With r²SCAN+rVV10//rev-vdW-DF2, we obtain for the reaction HCOOH* → HCO* + OH* on Ir(111) precovered with 1.9 (MeCp) per nm² (1.61 nm² cell) (remark: the same calculation in rev-vdW-DF2 missed its lab check on clean surfaces' barriers; any barrier to entering the layer is left out) an energy of the transition state relative to the gas-phase reactant of -0.59 eV.